First-principles data

PBEsol, with HSE06's band energies run on Cd2CsMgPrS5 (space group P3m1), carriers: electrons finished: percentage of n-type resistivity due to acoustic-phonon scattering, rounded to the nearest 5% = 0.00 %, m*_DOS (electrons, HSE06 bands) = 0.31 m_e